Q: What does PBE0-D3(BJ)/SMD//B3LYP-D4 give for acidic W–O hydrolysis (cluster: WO2(OH)-OWO2OH, model for: WO3, etchant: aq. H3O⁺) (no explicit water beyond the model, etchant concentration 1 mol·L⁻¹, hydrolysis mechanism) (remark: this method missed its lab check; in ωB97M-V/SMD it lies below a neighboring minimum, so is no barrier from that side; includes the metal's uptake of water; the metal may hold too few waters; with so few waters the separated reactants lie too high, so the etchant seems too reactive; forms with a further bridge, which can be much lower, were left out)?
A: The G(TS) − ΣG(isolated reactants) for W–O bond cleavage at 25 °C is 16.0 kJ/mol.

Task: estimate the ωB97M-V/C-PCM//B3LYP-D4 result for the aqueous cleavage of the Hf-O bond of Hf(OH)3-OTi(OH)3 (a cluster model of doped or mixed HfO2) by acid hydrolysis with H3O⁺ (hydrolysis reaction, 3 additional explicit waters, etchant concentration 1 mol/L) (remark: this method missed its lab check; includes the metal's uptake of water; the metal may hold too few waters; forms with a further bridge, which can be much lower, were left out).
Answer: G(TS) − ΣG(isolated reactants) for Hf–O bond cleavage at 25 °C -30.7 kJ/mol

Q: What does r²SCAN-D4/SMD//B3LYP-D4 give for neutral aqueous hydrolysis of WO2(OH)–OWO2OH (a cluster mimicking WO3) at the W–O bond (hydrolysis pathway, in pure water, 2 extra water molecules treated explicitly) (remark: this method missed its lab check; in ωB97M-V/SMD it lies below a neighboring minimum, so is no barrier from that side; includes the metal's uptake of water; the metal may hold too few waters; forms with a further bridge, which can be much lower, were left out)?
A: The G(TS) − ΣG(isolated reactants) for W–O bond cleavage at 25 °C is -15.4 kJ/mol.

Task: estimate the ωB97M-V/C-PCM//B3LYP-D4 result for acidic Zr–O hydrolysis (cluster: Zr(OH)3-OZr(OH)3, model for: ZrO2, etchant: aq. H3O⁺) (1 explicit waters beyond the reactants, c(etchant) = 1 mol/L, hydrolysis) (remark: this method missed its lab check; includes the metal's uptake of water; the metal may hold too few waters; with so few waters the separated reactants lie too high, so the etchant seems too reactive; forms with a further bridge, which can be much lower, were left out).
Answer: G(TS) − ΣG(isolated reactants) for Zr–O bond cleavage at 25 °C -25.7 kJ/mol and free energy of the product complex with respect to the isolated reactants at 25 °C -24.7 kJ/mol

Q: What does ωB97M-V/SMD//B3LYP-D4 give for Ti–N bond breaking by acid (H3O⁺) hydrolysis at an oxidized titanium nitride surface in water (cluster model: Ti(OH)3-NHTi(OH)3) (hydrolysis reaction, 3 additional explicit waters, etchant concentration 1 mol/L) (remark: this method missed its lab check; no saddle was found, so a constrained structure stands in for it; includes the metal's uptake of water; the metal may hold too few waters; forms with a further bridge, which can be much lower, were left out)?
A: The G(TS) − ΣG(isolated reactants) for Ti–N bond cleavage at 25 °C is -17.1 kJ/mol.

Task: estimate the r²SCAN-D4/SMD//B3LYP-D4 result for H3PO4 attack on the Si–N bond of Si(SiH3)3–NHSiH3 (SiRN cluster model) in water (microsolvated by 3 additional H2O, c(etchant) = 1 mol/L, direct path without an adduct) (remark: this method missed its lab check; no saddle was found, so a constrained structure stands in for it).
Answer: relative free energy of the TS (Si-O formation and Si-N cleavage, separated reactants = 0, 25 °C) 65.2 kJ/mol

Task: estimate the LC-ωPBE-D3(BJ)/SMD//B3LYP-D4 result for Ge–Ge oxidation by H2O2(aq) in the Ge(GeH3)3-GeH3 cluster model of Ge (3 additional explicit water molecules, 1 M etchant, single-step oxidation) (remark: this method missed its lab check).
Answer: ΔG‡ relative to separated reactants for 2 Ge-O bonds forming, Ge-Ge bond breaking and O-O bond breaking, 25 °C 196.4 kJ/mol

Q: What does ωB97M-V/C-PCM//B3LYP-D4 give for the aqueous cleavage of the Ga-O bond of Ga(OH)2(H2O)-OSn(OH)3 (a cluster model of an oxide of In, Ga, Zn or Sn, such as IGZO or ITO) by acid hydrolysis with H3O⁺ (3 further explicit waters, etchant at 1 mol/L, hydrolysis) (remark: this method missed its lab check; includes the metal's uptake of water; the metal may hold too few waters; forms with a further bridge, which can be much lower, were left out)?
A: The ΔG_TS (relative to separated reactants, Ga-O breaking, H transfer, T = 25 °C) is -39.9 kJ/mol and the free energy of the product complex with respect to the isolated reactants at 25 °C is -62.5 kJ/mol.